* a-InGaZnO$_{4}$ (cooling rate 3 K/ps), O atom (bonded to 2 Ga and 1 Zn at 1.82 to 1.99 Å), quenched structure 5, no defects: r2SCAN (remark: such values missed their lab check; a learned potential made the glass) oxygen-17 quadrupolar coupling C_Q 4.26 MHz, asymmetry η$_{Q}$ of the quadrupole coupling tensor 0.54